DFT results

| formula | symmetry | case | functional | result |
|---|---|---|---|---|
| AuAsTe4 | C2/m, no. 12 | -1.5% uniaxial strain along [100] | DFT (PBEsol) | longest center-to-vertex distance in the Au coordination polyhedron 2.841 Å; mean transverse strain ε_trans 0.585 % |
| Cs2AuAs | Cmcm, no. 63 | - | r2SCAN meta-GGA | longest center-to-vertex distance in the Au coordination polyhedron 2.502 Å |